r2SCAN meta-GGA predicts that Te on O's site in α-quartz SiO2 (P3221) (net spin 1 μB at charge +1 and 0 μB at charge 0) (remark: such values missed their lab check) has an emission bandwidth at 0 K for electron capture by a center of charge +1 of 0.58 eV and an emission linewidth at 0 K for hole capture by the 0 charge state of 0.57 eV.

HISS predicts that Ag on Hf's site in monoclinic HfO2 (P21/c) (net spin 1 μB at charge +2 and 0 μB at charge +1, in a metastable form at charge +1) (remark: such values missed their lab check) has an emission bandwidth at 0 K for electron capture by a center of charge +2 of 0.54 eV.

r2SCAN meta-GGA predicts that substitutional S neighboring a Ni interstitial in diamond cubic Si (net spin 1 μB at charge +1 and 0 μB at charge 0, in a metastable form at charge +1) (remark: it has rearranged away from the named sites; such values missed their lab check) has an emission bandwidth at 0 K for electron capture by a center of charge +1 of 0.11 eV.

HISS predicts that Ti replacing Ga in hexagonal GaN (net spin 0 μB at charge +1 and 1 μB at charge 0) (remark: such values missed their lab check) has an emission linewidth at 0 K for hole capture by the 0 charge state of 0.55 eV.

r2SCAN meta-GGA predicts that a N interstitial in beta-Si$_3$N$_4$ (net spin 1 μB at charge 0 and 0 μB at charge -1, in a metastable form at charge -1) (remark: such values missed their lab check) has an emission bandwidth at 0 K for electron capture by a center of charge 0 of 0.65 eV and an emission linewidth at 0 K for hole capture by the -1 charge state of 0.65 eV.

DD-r2SCAN gives a Mn interstitial in zincblende SiGe (F$\bar{4}$3m, No. 216) (an ordered alloy, net spin 4 μB at charge +1 and 3 μB at charge 0) (remark: the spin is unsure; such values missed their lab check) an emission bandwidth at 0 K for electron capture by a center of charge +1 of 0.09 eV and an emission linewidth at 0 K for hole capture by the 0 charge state of 0.08 eV.

HSE06 hybrid DFT gives Ti replacing Si neighboring a C vacancy defect in 4H-SiC (on the hexagonal site of C and the quasi-cubic site of Si, net spin 0 μB at charge +2 and 1 μB at charge +1) (remark: such values missed their lab check) an emission bandwidth at 0 K for electron capture by a center of charge +2 of 0.36 eV.